Task: estimate the LDA result for a 2D sheet of hafnium trisulfide (HfS3) in P21/m (2-layer).
Answer: computed electronic band gap 0.79 eV
In the lab, bulk HfS3 (ZrSe3 type, P21/m) shows an optical gap of 2.8 eV (optical absorption).

Q: What does MACE-MPA-0 (machine-learned potential) give for ordered Al0.25In0.75N in P-43m?
A: The Voigt–Reuss–Hill shear modulus is 58.35 GPa, the aggregate Young's modulus Y (VRH) is 152.7 GPa, the alloy formation enthalpy from the F-43m parent compounds InN and AlN is 24.46 meV/atom, the Voigt-Reuss-Hill Poisson ratio ν_VRH is 0.309, the Vickers hardness HV from an empirical formula is 8.810 GPa and the longitudinal wave speed cL in a polycrystal is 5.873 km/s.

Task: estimate the SCAN result for Hg7SeSTe5 in Cm (remark: doubtful: it includes the strain energy of another functional's geometry).
Answer: alloy formation enthalpy from the Cm parent compounds Hg7S2Te5 and Hg7Se2Te5 -0.033 meV/atom

Task: estimate the PBE result for a neutral copper interstitial (Cu_i) in lithium selenide (Li2Se) in Immm (24-atom supercell at +0.5% equibiaxial strain parallel to (110), Li-rich growth conditions).
Answer: energy of formation 2.42 eV

Task: estimate the PBE+D3(BJ) result for a substitutional germanium impurity at the gallium site (GeGa) (next to 1 Ga and 3 S) in ordered In0.25Ga0.75Se0.75S0.25 in P3m1 (site fraction 1/12) (remark: doubtful: the moment doesn't fit the electron count, so bands are partly filled on this k-mesh).
Answer: total magnetization of the cell 0.556 Bohr magnetons and largest local magnetic moment (spin contribution) 0.077 Bohr magnetons

Task: estimate the PBE result for LuSi2NbO8 in I-4m2.
Answer: computed largest spacing between adjacent energy levels near the Fermi level 2.775 eV and computed gap between the highest occupied and lowest unoccupied levels 2.775 eV

Q: What does LDA give for a neutral vacancy on the boron sublattice (VB) in AlB2Re2 in Cmmm (supercell size: 25 atoms)?
A: The largest displacement of a host atom is 0.105 angstrom.

Q: What does PET-OMat-S+D3(BJ) (machine-learned potential) give for a 2D sheet of epsilon-indium monoselenide (1-layer)?
A: The cleaving energy is 0.31 J/m^2.

Q: What does LDA give for the (11-20) L11 CuNi surface (7.4 Å thick film) (remark: doubtful: it includes the strain energy of another functional's geometry)?
A: The surface energy is 2.61 J/m^2.

Q: What does AM05 give for the (010) ordered Ga0.75Al0.25As surface in Cm (10.2 Å thick film) (remark: doubtful: it includes the strain energy of another functional's geometry)?
A: The surface energy is 0.68 J/m^2.

Q: What does PBEsol give for a neutral vacancy on the magnesium sublattice (VMg) (next to 10 Cu and 2 Mg) in Cu5Mg3 in C222 (supercell size: 32 atoms)?
A: The mean outward displacement of first-shell atoms from the defect site is -0.102 angstrom and the largest displacement of a host atom is 0.762 angstrom.

Q: What does PBEsol give for a (110) slab of magnesium oxide (MgO) in Fm-3m (13.4 Å thick film)?
A: The VBM depth below vacuum is 4.67 eV.
As measured, MgO (Fm-3m) has an ionisation energy of 9.1 eV (UPS).

Q: What does PBEsol give for the (11-20) MgS3Zn2 surface in P3m1 (7.7 Å thick film)?
A: The VBM depth below vacuum is 6.15 eV.

Q: What does PW91 give for the (11-20) CGeSi2 surface in R3m (3.6 Å thick film)?
A: The VBM depth below vacuum is 4.88 eV.

Task: estimate the PBEsol result for Sb substituting for Si in Pt2Si in I4/mmm (1 in 8).
Answer: D(E) averaged from about 0.4 eV below to about 0.4 eV above EF 0.251 states/eV per atom

Q: What does PET-OMAD-S (machine-learned potential) give for PdSi4TiZr2 in Pm?
A: The ΔHf is -0.76 eV per atom.

Q: What does PET-OMAD-S (machine-learned potential) give for a 2D sheet of 3R-niobium disulfide (1-layer) (remark: doubtful: it includes the strain energy of another functional's geometry)?
A: The ΔHf is -1.10 eV per atom.

Q: What does r2SCAN give for ordered NbMoSe1.5S1.5 in Pm?
A: The computed electronic band gap is 0.00 eV.

Task: estimate the PBEsol result for a substitutional magnesium impurity at the copper site (MgCu) in delafossite CuO2Y in R-3m (site fraction 1/7).
Answer: substitution energy E_sub -0.90 eV

Task: estimate the PBE+D3(BJ) result for a neutral Te-on-Mo antisite in TiMoS3Te in P3m1 (24-atom cell).
Answer: mean outward displacement of first-shell atoms from the defect site 0.291 angstrom and largest displacement of a host atom 0.292 angstrom

Q: What does PBE+D3(BJ) give for a 2D sheet of Mo4ReS10 in Cm (1-layer)?
A: The WF is 4.27 eV.

Q: What does PBEsol give for the (110) B3 aluminum antimonide surface (17.4 Å thick film)?
A: The electron affinity χ is 4.27 eV.
Measurements on the (110) surface of AlSb (F-43m) find an electron affinity of 3.6 eV (single crystal, (110) face, 300 K).

Q: What does PBE+D3 give for a neutral vacancy on the fluorine sublattice (VF) in FLi4N in I41/a (supercell size: 24 atoms)?
A: The total magnetization of the cell is 0.959 Bohr magnetons and the largest local magnetic moment (spin contribution) is 0.299 Bohr magnetons.

Q: What does r2SCAN give for HfS4Sn in P-3m1?
A: The computed largest spacing between adjacent energy levels near the Fermi level is 1.397 eV and the computed gap between the highest occupied and lowest unoccupied levels is 1.397 eV.